Relaxed structures from a DFT study of these cases:
- bis(ethylcyclopentadienyl)ruthenium adsorbed on a full inhibitor layer of pentanenitrile (bound by BuCN → C5H8N* + ½ H2; 2.8 per nm²) on bare TiN(100)
- bis(ethylcyclopentadienyl)ruthenium adsorbed on a full inhibitor layer of pentanenitrile (bound by BuCN → C5H8N* + ½ H2; 2.8 per nm²), less one molecule per cell, on bare TiN(100)
- the reaction [C5H8N]* + Ru(EtCp)2 → EtCp* + [C5H8N]Ru(EtCp)* (Ru(EtCp)2 = bis(ethylcyclopentadienyl)ruthenium) at a full inhibitor layer of pentanenitrile (bound by BuCN → C5H8N* + ½ H2; 2.8 per nm²), less one molecule per cell, on bare TiN(100)
- the reaction Ru(EtCp)2 → C14H17Ru* + H* (by C-H scission, on the surface's metal atoms; Ru(EtCp)2 = bis(ethylcyclopentadienyl)ruthenium) at a full inhibitor layer of pentanenitrile (bound by BuCN → C5H8N* + ½ H2; 2.8 per nm²), less one molecule per cell, on bare TiN(100)

They can include metastable forms and reference structures, such as a clean host or a free molecule. Learned potentials proposed many of the starting structures, and made any amorphous part.

A slab (C34H50N84RuTi80), relaxed in r2SCAN+rVV10 with the first 80 atoms held:
249
Lattice="13.3585 0 0 0 13.3585 0 0 0 27.5" pbc="T T F"
N 0 0 6
N 6.679 0 6
Ti 4.676 0.668 6
Ti 11.355 0.668 6
N 2.672 1.336 6
N 9.351 1.336 6
Ti 0.668 2.004 6
Ti 7.347 2.004 6
N 5.343 2.672 6
N 12.023 2.672 6
Ti 3.34 3.34 6
Ti 10.019 3.34 6
N 1.336 4.008 6
N 8.015 4.008 6
Ti 6.011 4.676 6
Ti 12.691 4.676 6
N 4.008 5.343 6
N 10.687 5.343 6
Ti 2.004 6.011 6
Ti 8.683 6.011 6
N 0 6.679 6
N 6.679 6.679 6
Ti 4.676 7.347 6
Ti 11.355 7.347 6
N 2.672 8.015 6
N 9.351 8.015 6
Ti 0.668 8.683 6
Ti 7.347 8.683 6
N 5.343 9.351 6
N 12.023 9.351 6
Ti 3.34 10.019 6
Ti 10.019 10.019 6
N 1.336 10.687 6
N 8.015 10.687 6
Ti 6.011 11.355 6
Ti 12.691 11.355 6
N 4.008 12.023 6
N 10.687 12.023 6
Ti 2.004 12.691 6
Ti 8.683 12.691 6
Ti 0 0 8.112
Ti 6.679 0 8.112
N 4.676 0.668 8.112
N 11.355 0.668 8.112
Ti 2.672 1.336 8.112
Ti 9.351 1.336 8.112
N 0.668 2.004 8.112
N 7.347 2.004 8.112
Ti 5.343 2.672 8.112
Ti 12.023 2.672 8.112
N 3.34 3.34 8.112
N 10.019 3.34 8.112
Ti 1.336 4.008 8.112
Ti 8.015 4.008 8.112
N 6.011 4.676 8.112
N 12.691 4.676 8.112
Ti 4.008 5.343 8.112
Ti 10.687 5.343 8.112
N 2.004 6.011 8.112
N 8.683 6.011 8.112
Ti 0 6.679 8.112
Ti 6.679 6.679 8.112
N 4.676 7.347 8.112
N 11.355 7.347 8.112
Ti 2.672 8.015 8.112
Ti 9.351 8.015 8.112
N 0.668 8.683 8.112
N 7.347 8.683 8.112
Ti 5.343 9.351 8.112
Ti 12.023 9.351 8.112
N 3.34 10.019 8.112
N 10.019 10.019 8.112
Ti 1.336 10.687 8.112
Ti 8.015 10.687 8.112
N 6.011 11.355 8.112
N 12.691 11.355 8.112
Ti 4.008 12.023 8.112
Ti 10.687 12.023 8.112
N 2.004 12.691 8.112
N 8.683 12.691 8.112
N 13.354 0.002 10.239
Ti 4.675 0.678 10.246
Ti 11.321 0.675 10.213
Ti 0.692 2.025 10.223
Ti 7.372 1.979 10.232
N 5.345 2.668 10.248
N 12.021 2.67 10.236
Ti 3.316 3.327 10.237
Ti 10.001 3.314 10.215
N 1.333 4.009 10.244
N 8.012 4.006 10.237
Ti 6.004 4.659 10.224
Ti 12.703 4.67 10.226
N 4.007 5.343 10.242
N 10.689 5.344 10.24
Ti 1.997 5.988 10.228
Ti 8.683 6.022 10.224
N 0.003 6.682 10.239
N 6.681 6.68 10.237
Ti 4.692 7.368 10.225
Ti 11.37 7.371 10.228
N 2.671 8.012 10.244
N 9.352 8.019 10.241
Ti 0.664 8.705 10.229
Ti 7.342 8.704 10.224
Ti 3.336 10.028 10.233
Ti 10.016 10.02 10.242
N 1.343 10.692 10.244
Ti 6.028 11.347 10.249
Ti 12.706 11.322 10.224
N 10.686 12.02 10.243
Ti 2.009 12.69 10.233
Ti 8.666 12.704 10.247
N 6.672 13.354 10.242
N 2.673 1.331 10.259
N 9.348 1.328 10.253
N 5.34 9.359 10.252
N 12.02 9.352 10.258
N 8.021 10.692 10.253
N 4.015 12.026 10.25
Ti 0.004 0.008 12.211
Ti 11.997 2.671 12.225
Ti 8.023 4.013 12.224
Ti 4.01 5.345 12.228
Ti 10.691 5.353 12.224
Ti 0.002 6.675 12.239
Ti 6.681 6.677 12.232
Ti 2.68 8.014 12.229
Ti 9.363 8.009 12.243
Ti 10.691 12.029 12.233
N 4.664 0.669 12.347
N 11.374 0.664 12.293
N 0.632 1.996 12.314
N 7.36 2.02 12.342
Ti 5.339 2.663 12.271
N 3.353 3.356 12.345
N 10.015 3.355 12.331
N 0.69 8.665 12.324
N 7.359 8.657 12.304
N 6.006 11.365 12.335
N 12.681 11.385 12.32
Ti 3.998 12.026 12.256
Ti 6.685 13.35 12.324
Ti 2.679 1.336 12.37
Ti 1.314 4.015 12.368
N 6.016 4.675 12.357
N 12.67 4.676 12.362
N 2.013 6.015 12.362
N 8.684 6.008 12.391
N 4.675 7.333 12.377
N 11.357 7.335 12.376
Ti 5.324 9.345 12.358
Ti 12.02 9.329 12.37
N 3.335 10.015 12.36
N 10.027 10.017 12.359
Ti 1.342 10.696 12.37
Ti 8.025 10.674 12.371
N 1.997 12.698 12.356
N 8.695 12.685 12.387
Ti 9.339 1.324 12.494
N 6.569 0.273 14.535
H 0.848 6.595 14.489
C 9.894 1.365 14.629
N 2.509 1.594 14.599
N 12.288 9.413 14.596
N 5.534 9.454 14.566
H 3.92 11.43 14.646
H 4.961 5.031 14.716
H 8.839 8.393 14.662
C 6.606 9.922 14.729
C 13.281 10.035 14.748
C 7.922 10.351 14.739
C 1.069 10.812 14.725
C 1.908 2.599 14.756
C 1.173 3.771 14.758
H 7.226 3.829 14.751
H 7.167 6.282 14.795
H 0.783 11.864 14.814
C 6.098 1.341 14.924
H 0.114 3.535 14.89
H 10.877 12.707 14.921
H 9.926 9.687 15.149
H 8.086 11.349 15.15
C 10.826 0.406 15.181
C 5.606 2.508 15.249
H 9.728 3.54 15.168
H 12.176 5.21 15.154
H 7.013 13.049 15.247
C 10.227 2.59 15.314
C 8.907 9.315 15.272
H 2.654 5.223 15.359
H 2.701 9.526 15.382
H 4.549 2.524 15.507
C 6.454 3.729 15.526
C 0.736 6.18 15.501
H 2.849 12.566 15.476
C 1.629 4.945 15.623
C 5.617 4.997 15.595
C 6.471 6.248 15.647
H 5.87 7.158 15.632
C 2.253 10.494 15.634
C 3.322 11.584 15.56
H 12.066 6.887 15.696
C 12.623 5.956 15.818
H 0.369 0.29 15.896
C 11.756 1.03 16.082
C 11.354 2.401 16.176
H 1.131 6.96 16.161
H 7.007 3.591 16.462
H 4.956 4.948 16.467
H 7.097 6.26 16.543
H 9.648 6.985 16.618
C 12.981 0.422 16.691
H 1.652 4.652 16.684
C 8.662 8.912 16.723
H 1.918 10.421 16.678
H 5.059 12.299 16.651
H 11.82 3.154 16.795
H 12.489 5.61 16.847
H 7.645 8.519 16.821
C 4.26 11.561 16.757
Ru 9.739 1.153 16.892
H 4.724 10.58 16.876
H 10.693 8.299 17.149
H 12.754 12.775 17.058
C 9.68 7.897 17.221
H 6.802 0.834 17.311
H 8.698 9.813 17.342
H 0.623 2.213 17.382
H 10.975 11.314 17.444
H 8.362 12.008 17.631
H 3.717 11.797 17.676
C 7.763 0.801 17.801
C 0.256 1.268 17.788
C 8.583 13.003 17.987
H 1.107 0.75 18.235
H 9.498 7.616 18.261
C 8.396 1.902 18.452
H 8.018 2.911 18.519
C 10.947 11.164 18.527
H 12.897 1.5 18.577
C 9.728 0.02 18.761
H 10.103 10.511 18.751
H 11.855 10.636 18.821
C 9.605 1.421 19.038
H 11.768 13.037 19.218
C 10.822 12.49 19.266
H 10.311 2.008 19.607
H 10.647 12.291 20.331

A slab (C20H32N84Ti80), relaxed in r2SCAN+rVV10 with the first 80 atoms held:
216
Lattice="13.3585 0 0 0 13.3585 0 0 0 25" pbc="T T F"
N 0 0 6
N 6.679 0 6
Ti 4.676 0.668 6
Ti 11.355 0.668 6
N 2.672 1.336 6
N 9.351 1.336 6
Ti 0.668 2.004 6
Ti 7.347 2.004 6
N 5.343 2.672 6
N 12.023 2.672 6
Ti 3.34 3.34 6
Ti 10.019 3.34 6
N 1.336 4.008 6
N 8.015 4.008 6
Ti 6.011 4.676 6
Ti 12.691 4.676 6
N 4.008 5.343 6
N 10.687 5.343 6
Ti 2.004 6.011 6
Ti 8.683 6.011 6
N 0 6.679 6
N 6.679 6.679 6
Ti 4.676 7.347 6
Ti 11.355 7.347 6
N 2.672 8.015 6
N 9.351 8.015 6
Ti 0.668 8.683 6
Ti 7.347 8.683 6
N 5.343 9.351 6
N 12.023 9.351 6
Ti 3.34 10.019 6
Ti 10.019 10.019 6
N 1.336 10.687 6
N 8.015 10.687 6
Ti 6.011 11.355 6
Ti 12.691 11.355 6
N 4.008 12.023 6
N 10.687 12.023 6
Ti 2.004 12.691 6
Ti 8.683 12.691 6
Ti 0 0 8.112
Ti 6.679 0 8.112
N 4.676 0.668 8.112
N 11.355 0.668 8.112
Ti 2.672 1.336 8.112
Ti 9.351 1.336 8.112
N 0.668 2.004 8.112
N 7.347 2.004 8.112
Ti 5.343 2.672 8.112
Ti 12.023 2.672 8.112
N 3.34 3.34 8.112
N 10.019 3.34 8.112
Ti 1.336 4.008 8.112
Ti 8.015 4.008 8.112
N 6.011 4.676 8.112
N 12.691 4.676 8.112
Ti 4.008 5.343 8.112
Ti 10.687 5.343 8.112
N 2.004 6.011 8.112
N 8.683 6.011 8.112
Ti 0 6.679 8.112
Ti 6.679 6.679 8.112
N 4.676 7.347 8.112
N 11.355 7.347 8.112
Ti 2.672 8.015 8.112
Ti 9.351 8.015 8.112
N 0.668 8.683 8.112
N 7.347 8.683 8.112
Ti 5.343 9.351 8.112
Ti 12.023 9.351 8.112
N 3.34 10.019 8.112
N 10.019 10.019 8.112
Ti 1.336 10.687 8.112
Ti 8.015 10.687 8.112
N 6.011 11.355 8.112
N 12.691 11.355 8.112
Ti 4.008 12.023 8.112
Ti 10.687 12.023 8.112
N 2.004 12.691 8.112
N 8.683 12.691 8.112
Ti 4.681 0.691 10.243
Ti 11.357 0.663 10.218
N 9.346 1.33 10.238
Ti 0.693 2.027 10.218
Ti 7.331 1.995 10.22
N 5.34 2.671 10.249
N 12.023 2.669 10.233
Ti 3.333 3.322 10.241
Ti 10.011 3.344 10.217
N 1.34 4.009 10.246
N 8.012 4.007 10.234
Ti 6.001 4.649 10.224
Ti 12.703 4.668 10.222
N 4.007 5.343 10.245
N 10.69 5.35 10.24
Ti 1.997 5.99 10.233
Ti 8.68 6.02 10.224
N 0.004 6.682 10.24
N 6.679 6.681 10.239
Ti 4.689 7.368 10.226
Ti 11.368 7.364 10.231
N 2.67 8.01 10.243
N 9.35 8.019 10.243
Ti 0.665 8.705 10.228
Ti 7.342 8.714 10.225
Ti 3.336 10.02 10.231
Ti 10.017 10.021 10.236
N 1.343 10.689 10.246
N 8.019 10.688 10.25
Ti 6.025 11.349 10.239
Ti 12.705 11.32 10.225
N 10.686 12.021 10.244
Ti 1.999 12.691 10.235
Ti 8.654 12.677 10.232
N 0 13.357 10.241
N 2.674 1.329 10.262
N 12.019 9.349 10.256
N 5.34 9.359 10.253
N 4.011 12.029 10.251
N 6.672 13.356 10.259
Ti 13.355 0.003 12.224
Ti 9.354 1.336 12.226
Ti 12.005 2.67 12.217
Ti 8.023 4.017 12.227
Ti 4.009 5.347 12.235
Ti 10.687 5.348 12.23
Ti 0.003 6.673 12.24
Ti 6.682 6.682 12.231
Ti 2.681 8.015 12.238
Ti 9.359 8.011 12.245
Ti 4.005 12.027 12.242
Ti 10.686 12.025 12.232
N 4.657 0.664 12.336
N 0.633 1.994 12.3
N 7.374 2.02 12.303
N 3.35 3.356 12.345
N 6.019 4.684 12.339
N 0.683 8.66 12.311
N 7.359 8.66 12.305
N 3.34 10.02 12.348
N 6.006 11.373 12.319
N 12.684 11.378 12.326
N 11.356 0.668 12.385
Ti 2.678 1.326 12.375
Ti 5.343 2.678 12.375
N 10.017 3.34 12.386
Ti 1.315 4.014 12.371
N 12.674 4.674 12.354
N 2.01 6.013 12.37
N 8.683 6.012 12.386
N 4.676 7.336 12.377
N 11.354 7.334 12.377
Ti 5.323 9.34 12.367
Ti 12.007 9.333 12.369
N 10.023 10.02 12.353
Ti 1.339 10.691 12.374
Ti 8.022 10.686 12.381
N 1.996 12.688 12.367
N 8.696 12.696 12.375
Ti 6.692 13.346 12.375
H 0.724 6.534 14.502
N 5.525 9.474 14.549
N 6.603 0.219 14.566
N 2.472 1.537 14.583
N 12.234 9.433 14.569
C 6.138 1.291 14.738
C 1.884 2.547 14.747
C 1.147 3.721 14.74
H 7.328 3.9 14.665
H 5 5.106 14.685
H 8.826 8.47 14.747
C 13.286 9.944 14.739
C 6.592 9.952 14.717
C 7.892 10.418 14.734
C 1.2 10.483 14.744
C 5.611 2.569 14.754
H 7.22 6.317 14.829
H 2.261 8.605 14.818
H 0.089 3.476 14.863
H 4.581 2.575 15.112
H 12.089 5.094 15.102
H 9.916 9.796 15.109
H 3.268 10.011 15.07
H 7.973 11.439 15.109
H 1.233 11.513 15.105
C 6.474 3.688 15.332
C 8.907 9.428 15.296
C 2.294 9.59 15.319
H 2.58 5.217 15.356
C 5.676 4.97 15.54
C 0.621 6.095 15.507
C 1.565 4.897 15.619
C 6.547 6.205 15.692
H 11.933 6.73 15.741
C 12.516 5.811 15.809
H 5.956 7.117 15.78
H 0.979 6.877 16.182
H 6.932 3.397 16.286
H 5.028 4.851 16.415
H 7.196 6.129 16.569
H 1.6 4.596 16.675
H 9.636 7.152 16.739
H 12.394 5.402 16.816
H 3.267 7.459 16.815
C 8.735 9.12 16.782
C 2.213 9.356 16.825
H 7.715 8.761 16.961
H 10.769 8.451 17.103
H 1.229 8.944 17.079
H 4.303 8.856 17.084
C 9.749 8.099 17.275
C 3.322 8.433 17.313
H 8.834 10.054 17.346
H 2.278 10.323 17.334
H 9.633 7.894 18.341
H 3.262 8.262 18.39

A slab (C34H50N84RuTi80), relaxed in r2SCAN+rVV10 with the first 80 atoms held:
249
Lattice="13.3585 0 0 0 13.3585 0 0 0 27.5" pbc="T T F"
N 0 0 6
N 6.679 0 6
Ti 4.676 0.668 6
Ti 11.355 0.668 6
N 2.672 1.336 6
N 9.351 1.336 6
Ti 0.668 2.004 6
Ti 7.347 2.004 6
N 5.343 2.672 6
N 12.023 2.672 6
Ti 3.34 3.34 6
Ti 10.019 3.34 6
N 1.336 4.008 6
N 8.015 4.008 6
Ti 6.011 4.676 6
Ti 12.691 4.676 6
N 4.008 5.343 6
N 10.687 5.343 6
Ti 2.004 6.011 6
Ti 8.683 6.011 6
N 0 6.679 6
N 6.679 6.679 6
Ti 4.676 7.347 6
Ti 11.355 7.347 6
N 2.672 8.015 6
N 9.351 8.015 6
Ti 0.668 8.683 6
Ti 7.347 8.683 6
N 5.343 9.351 6
N 12.023 9.351 6
Ti 3.34 10.019 6
Ti 10.019 10.019 6
N 1.336 10.687 6
N 8.015 10.687 6
Ti 6.011 11.355 6
Ti 12.691 11.355 6
N 4.008 12.023 6
N 10.687 12.023 6
Ti 2.004 12.691 6
Ti 8.683 12.691 6
Ti 0 0 8.112
Ti 6.679 0 8.112
N 4.676 0.668 8.112
N 11.355 0.668 8.112
Ti 2.672 1.336 8.112
Ti 9.351 1.336 8.112
N 0.668 2.004 8.112
N 7.347 2.004 8.112
Ti 5.343 2.672 8.112
Ti 12.023 2.672 8.112
N 3.34 3.34 8.112
N 10.019 3.34 8.112
Ti 1.336 4.008 8.112
Ti 8.015 4.008 8.112
N 6.011 4.676 8.112
N 12.691 4.676 8.112
Ti 4.008 5.343 8.112
Ti 10.687 5.343 8.112
N 2.004 6.011 8.112
N 8.683 6.011 8.112
Ti 0 6.679 8.112
Ti 6.679 6.679 8.112
N 4.676 7.347 8.112
N 11.355 7.347 8.112
Ti 2.672 8.015 8.112
Ti 9.351 8.015 8.112
N 0.668 8.683 8.112
N 7.347 8.683 8.112
Ti 5.343 9.351 8.112
Ti 12.023 9.351 8.112
N 3.34 10.019 8.112
N 10.019 10.019 8.112
Ti 1.336 10.687 8.112
Ti 8.015 10.687 8.112
N 6.011 11.355 8.112
N 12.691 11.355 8.112
Ti 4.008 12.023 8.112
Ti 10.687 12.023 8.112
N 2.004 12.691 8.112
N 8.683 12.691 8.112
N 0 0.002 10.239
Ti 11.346 0.667 10.205
N 9.346 1.331 10.234
Ti 0.694 2.031 10.227
Ti 7.338 1.986 10.229
N 12.025 2.672 10.241
Ti 3.337 3.318 10.244
Ti 10.011 3.332 10.212
N 8.012 4.007 10.232
Ti 5.996 4.642 10.219
Ti 12.705 4.674 10.234
N 4.006 5.34 10.242
N 10.691 5.349 10.238
Ti 1.992 5.984 10.236
Ti 8.681 6.024 10.226
N 0.004 6.683 10.247
N 6.678 6.677 10.235
Ti 4.687 7.364 10.224
Ti 11.373 7.367 10.235
N 2.668 8.011 10.245
N 9.353 8.02 10.241
Ti 0.66 8.701 10.237
Ti 7.34 8.708 10.217
Ti 3.335 10.026 10.233
Ti 10.019 10.021 10.244
N 1.34 10.692 10.245
N 8.018 10.687 10.249
Ti 12.701 11.324 10.224
Ti 6.02 11.352 10.242
N 10.683 12.023 10.249
Ti 2.008 12.693 10.234
Ti 8.652 12.688 10.232
Ti 4.689 0.687 10.252
N 2.678 1.328 10.262
N 5.344 2.665 10.261
N 1.342 4.007 10.256
N 5.337 9.358 10.251
N 12.018 9.353 10.259
N 4.012 12.029 10.254
N 6.671 13.354 10.263
Ti 13.347 0.01 12.222
Ti 12.009 2.664 12.241
Ti 8.013 4.029 12.22
Ti 4.019 5.343 12.232
Ti 10.682 5.342 12.226
Ti 6.681 6.685 12.227
Ti 2.674 8.014 12.232
Ti 9.362 8.008 12.246
N 11.364 0.672 12.303
Ti 9.386 1.357 12.288
N 0.637 1.999 12.313
N 7.367 2.024 12.288
N 10.015 3.358 12.327
N 6.017 4.682 12.327
Ti 13.357 6.68 12.267
N 0.684 8.673 12.339
N 7.356 8.655 12.293
N 6.006 11.363 12.328
N 12.679 11.387 12.299
Ti 4.001 12.024 12.265
Ti 10.681 12.046 12.257
N 1.996 12.695 12.343
N 8.676 12.681 12.313
N 4.668 0.665 12.366
Ti 2.673 1.321 12.376
Ti 5.354 2.654 12.433
N 3.362 3.346 12.354
Ti 1.334 4.015 12.386
N 12.679 4.671 12.368
N 2.007 6.013 12.358
N 8.682 6.011 12.387
N 4.671 7.33 12.369
N 11.353 7.342 12.384
Ti 5.31 9.328 12.357
Ti 12.011 9.346 12.372
N 3.329 10.013 12.356
N 10.019 10.024 12.359
Ti 1.339 10.703 12.368
Ti 8.011 10.66 12.371
Ti 6.708 13.327 12.447
H 8.672 1.884 14.339
N 6.723 0.215 14.512
H 13.29 5.895 14.522
N 5.497 9.391 14.534
H 3.92 11.309 14.533
H 9.333 12.545 14.473
N 2.458 1.453 14.57
H 7.308 4.094 14.572
H 8.793 8.368 14.623
N 12.237 9.545 14.579
C 5.784 2.558 14.743
H 11.294 4.183 14.697
H 4.891 5.088 14.65
H 2.464 6.362 14.74
H 7.043 6.463 14.748
C 6.573 9.845 14.709
C 13.236 10.156 14.738
C 7.872 10.312 14.745
C 1.038 10.906 14.723
C 9.568 1.423 14.755
C 1.885 2.469 14.751
C 1.283 3.71 14.832
H 0.789 11.97 14.809
C 9.855 0.015 14.937
H 0.198 3.62 14.911
H 0.367 7.604 14.862
C 6.508 1.336 15.002
H 9.906 9.671 15.027
H 4.748 2.472 15.096
C 10.705 2.169 15.221
C 0.39 6.584 15.249
C 8.902 9.294 15.222
H 7.94 11.301 15.21
C 6.498 3.797 15.272
H 2.94 12.566 15.314
H 9.677 4.014 15.351
H 2.601 9.542 15.386
C 3.356 11.564 15.445
C 11.183 13.297 15.443
C 10.704 3.651 15.462
C 5.606 5.007 15.483
C 11.683 1.239 15.611
C 1.802 6.131 15.581
C 6.387 6.3 15.618
C 2.227 10.548 15.608
H 5.743 7.173 15.716
H 11.7 12.376 15.678
C 1.901 4.64 15.887
H 12.646 1.48 16.045
H 2.952 4.373 16.014
H 13.088 6.56 16.12
Ru 8.036 0.561 16.247
H 7.034 3.577 16.2
H 4.997 4.852 16.379
H 2.18 6.696 16.439
H 9.538 6.866 16.409
H 5.192 12.193 16.372
H 7.057 6.26 16.482
C 4.333 11.564 16.607
C 8.791 8.878 16.687
H 1.924 10.542 16.664
C 11.248 4.054 16.832
H 10.789 8.05 16.792
H 4.696 10.556 16.816
H 1.424 4.446 16.857
H 7.761 8.572 16.904
H 12.283 3.727 16.955
H 11.22 5.138 16.96
C 9.761 7.75 17.016
H 8.995 9.748 17.32
H 3.856 11.95 17.512
H 10.658 3.603 17.632
H 5.537 3.022 17.716
H 6.998 11.566 17.673
H 9.639 12.051 17.841
C 7.457 12.528 17.846
C 6.775 0.415 18.007
H 5.704 0.547 17.996
H 8.057 3.558 18.025
C 8.851 12.779 17.966
C 9.043 0.821 18.146
H 9.707 7.453 18.065
C 7.752 1.452 18.215
H 9.997 1.317 18.255
C 7.492 2.862 18.654
C 6.013 3.23 18.676
H 5.877 4.289 18.902
H 5.484 2.655 19.438
H 7.903 2.981 19.664

A slab (C34H50N84RuTi80), relaxed in r2SCAN+rVV10 with the first 80 atoms held:
249
Lattice="13.3585 0 0 0 13.3585 0 0 0 27.5" pbc="T T F"
N 0 0 6
N 6.679 0 6
Ti 4.676 0.668 6
Ti 11.355 0.668 6
N 2.672 1.336 6
N 9.351 1.336 6
Ti 0.668 2.004 6
Ti 7.347 2.004 6
N 5.343 2.672 6
N 12.023 2.672 6
Ti 3.34 3.34 6
Ti 10.019 3.34 6
N 1.336 4.008 6
N 8.015 4.008 6
Ti 6.011 4.676 6
Ti 12.691 4.676 6
N 4.008 5.343 6
N 10.687 5.343 6
Ti 2.004 6.011 6
Ti 8.683 6.011 6
N 0 6.679 6
N 6.679 6.679 6
Ti 4.676 7.347 6
Ti 11.355 7.347 6
N 2.672 8.015 6
N 9.351 8.015 6
Ti 0.668 8.683 6
Ti 7.347 8.683 6
N 5.343 9.351 6
N 12.023 9.351 6
Ti 3.34 10.019 6
Ti 10.019 10.019 6
N 1.336 10.687 6
N 8.015 10.687 6
Ti 6.011 11.355 6
Ti 12.691 11.355 6
N 4.008 12.023 6
N 10.687 12.023 6
Ti 2.004 12.691 6
Ti 8.683 12.691 6
Ti 0 0 8.112
Ti 6.679 0 8.112
N 4.676 0.668 8.112
N 11.355 0.668 8.112
Ti 2.672 1.336 8.112
Ti 9.351 1.336 8.112
N 0.668 2.004 8.112
N 7.347 2.004 8.112
Ti 5.343 2.672 8.112
Ti 12.023 2.672 8.112
N 3.34 3.34 8.112
N 10.019 3.34 8.112
Ti 1.336 4.008 8.112
Ti 8.015 4.008 8.112
N 6.011 4.676 8.112
N 12.691 4.676 8.112
Ti 4.008 5.343 8.112
Ti 10.687 5.343 8.112
N 2.004 6.011 8.112
N 8.683 6.011 8.112
Ti 0 6.679 8.112
Ti 6.679 6.679 8.112
N 4.676 7.347 8.112
N 11.355 7.347 8.112
Ti 2.672 8.015 8.112
Ti 9.351 8.015 8.112
N 0.668 8.683 8.112
N 7.347 8.683 8.112
Ti 5.343 9.351 8.112
Ti 12.023 9.351 8.112
N 3.34 10.019 8.112
N 10.019 10.019 8.112
Ti 1.336 10.687 8.112
Ti 8.015 10.687 8.112
N 6.011 11.355 8.112
N 12.691 11.355 8.112
Ti 4.008 12.023 8.112
Ti 10.687 12.023 8.112
N 2.004 12.691 8.112
N 8.683 12.691 8.112
N 0 0 10.242
Ti 4.68 0.691 10.249
Ti 11.347 0.663 10.206
N 9.349 1.33 10.234
Ti 0.695 2.027 10.224
Ti 7.347 1.99 10.229
N 12.025 2.67 10.237
Ti 3.328 3.322 10.243
Ti 10.011 3.334 10.215
N 1.338 4.009 10.247
N 8.012 4.008 10.232
Ti 5.998 4.648 10.223
Ti 12.704 4.671 10.226
N 4.006 5.342 10.245
N 10.691 5.349 10.239
Ti 1.995 5.987 10.235
Ti 8.683 6.024 10.223
N 0.003 6.683 10.245
N 6.678 6.679 10.236
Ti 4.687 7.368 10.224
Ti 11.368 7.369 10.233
N 2.669 8.01 10.245
N 9.352 8.021 10.241
Ti 0.663 8.705 10.233
Ti 7.342 8.708 10.219
Ti 3.335 10.022 10.228
Ti 10.019 10.025 10.249
N 1.34 10.691 10.245
Ti 6.024 11.347 10.242
Ti 12.699 11.324 10.23
N 10.686 12.021 10.249
Ti 2.003 12.69 10.235
Ti 8.663 12.684 10.236
N 2.675 1.329 10.263
N 5.342 2.669 10.253
N 5.338 9.357 10.251
N 12.019 9.352 10.26
N 8.02 10.688 10.251
N 4.013 12.029 10.251
N 6.674 13.354 10.253
Ti 13.35 0.008 12.228
Ti 12.007 2.664 12.23
Ti 8.017 4.021 12.218
Ti 4.01 5.345 12.233
Ti 10.686 5.343 12.227
Ti 0 6.675 12.249
Ti 6.679 6.682 12.224
Ti 2.678 8.013 12.233
Ti 9.363 8.009 12.248
Ti 4.011 12.027 12.242
N 11.366 0.675 12.299
Ti 9.382 1.349 12.28
N 0.637 1.994 12.307
N 7.368 2.026 12.308
N 3.351 3.351 12.349
N 10.018 3.353 12.345
N 6.017 4.683 12.345
N 0.685 8.664 12.327
N 7.353 8.657 12.294
N 6.006 11.365 12.338
N 12.684 11.383 12.32
Ti 10.684 12.047 12.266
N 8.676 12.686 12.321
Ti 6.71 13.345 12.347
N 4.669 0.659 12.359
Ti 2.674 1.324 12.372
Ti 5.344 2.661 12.355
Ti 1.316 4.011 12.373
N 12.673 4.675 12.363
N 2.009 6.014 12.377
N 8.681 6.011 12.39
N 4.672 7.332 12.373
N 11.354 7.338 12.382
Ti 5.314 9.341 12.359
Ti 12.011 9.342 12.376
N 3.336 10.018 12.352
N 10.022 10.022 12.363
Ti 1.34 10.699 12.368
Ti 8.01 10.665 12.373
N 2 12.692 12.362
H 8.695 1.696 14.441
H 8.756 8.293 14.54
H 9.407 12.374 14.523
N 6.763 0.267 14.605
N 2.48 1.525 14.604
H 0.776 6.616 14.627
N 5.49 9.407 14.561
N 12.27 9.47 14.584
C 1.159 3.715 14.738
H 7.214 4 14.66
H 4.883 5.087 14.691
C 6.581 9.823 14.734
C 13.294 10.038 14.749
C 1.151 10.694 14.746
C 6.217 1.32 14.799
C 9.615 1.251 14.827
C 1.89 2.537 14.753
C 5.609 2.542 14.818
H 0.096 3.476 14.832
H 11.336 4.035 14.827
C 7.895 10.252 14.759
C 9.973 13.211 14.92
H 7.011 6.413 15
H 9.917 9.549 14.978
H 1.048 11.761 14.962
H 4.565 2.495 15.131
H 3.26 10.473 15.052
H 2.383 8.979 15.193
C 8.907 9.189 15.175
C 10.73 2.016 15.29
H 7.997 11.207 15.289
C 6.401 3.727 15.354
H 9.686 3.864 15.372
H 2.556 5.233 15.413
H 12.9 5.656 15.443
C 2.335 10.047 15.449
C 11.3 13.157 15.392
C 10.702 3.495 15.548
C 0.562 6.042 15.543
C 11.759 1.115 15.601
C 1.546 4.877 15.645
C 5.52 4.947 15.575
H 11.855 12.246 15.578
C 6.32 6.21 15.832
H 5.682 7.087 15.947
H 12.726 1.376 16.012
H 9.497 6.684 16.214
Ru 8.138 0.264 16.327
H 6.907 3.472 16.295
H 4.836 4.75 16.408
H 4.711 13.027 16.446
H 10.791 7.81 16.622
H 13.353 7.846 16.604
C 8.815 8.697 16.618
H 1.571 4.551 16.695
H 6.939 6.108 16.728
C 0.641 6.978 16.738
H 7.783 8.408 16.842
H 1.662 7.339 16.885
C 9.762 7.528 16.859
C 11.154 3.87 16.959
C 2.329 10.211 16.967
H 12.181 3.543 17.14
H 11.113 4.951 17.111
H 4.476 10.046 17.193
H 2.275 11.28 17.198
H 9.059 9.524 17.293
H 3.43 0.39 17.416
H 3.625 8.528 17.419
H 1.422 9.761 17.382
H 5.364 1.903 17.519
C 4.429 13.314 17.461
C 3.569 9.604 17.611
H 10.517 3.392 17.706
H 0.338 6.461 17.652
H 6.697 11.61 17.818
H 9.729 7.181 17.894
H 9.4 11.65 17.92
C 7.311 12.49 17.939
C 6.842 0.479 18.032
C 8.751 12.51 17.998
C 5.423 0.948 18.051
C 8.01 1.324 18.133
H 4.376 12.407 18.065
C 9.187 0.502 18.15
H 10.212 0.839 18.199
H 7.99 2.402 18.208
H 3.576 9.752 18.693
H 5.148 1.166 19.091
